Calculated properties

amorphous SiO2 bearing 4.1 OH groups per square nanometer, Cl atom (in Cl3Nb; bonded to Nb; accepting an H bond from O; Cl-Nb 2.37 Å) of the adsorbed product of the step O-H* + O-NbCl4* → (O)2NbCl3* + HCl (earlier: NbCl5 binds at O-H and loses Cl as HCl), surface coverage 0.69 nm⁻² / PBEsol ΔSCF on r2SCAN+rVV10 geometries (remark: its lab check passed, but had no case like this; one small patch, and a learned potential made the glass; the surface is metastable, as it has a lower form; the product may have lower forms) / Cl 2p3/2 BE (vs. E_vac of the adsorbate-free surface, one-point calibration to experiment): 204.71 eV